- V_O–N complex near the a-HfO₂/a-InGaZn₄O₇ interface, at a depth of 2.7 Å in amorphous InGaZn₄O₇ from interface 1: HSE06 (remark: one site in one model; one charge is only metastable; the glass itself may hold the carrier; the defect moves or rebonds away from this site; includes a wider rearrangement of the stack; an unsure charge correction; its depth differs with its charge; this method missed its lab check) thermodynamic transition level ε(+3/+2) relative to the valence band maximum of amorphous InGaZn₄O₇ 2.78 eV
- near-interfacial O_i defect in an a-Al₂O₃/a-InGaZn₄O₇ stack, in amorphous InGaZn₄O₇, 5.7 Å away from interface 1, relaxed coordination 1 × Ga + 2 × Zn in charge state +1 and 3 × Ga in charge state -2: HISS (remark: one site in one model; includes a wider rearrangement of the stack; the defect moves or rebonds away from this site; not converged with the cell's size; its depth differs with its charge; the same calculation in HSE06 missed its lab check) thermodynamic transition level ε(0/-2) relative to the valence band maximum of amorphous InGaZn₄O₇ 2.11 eV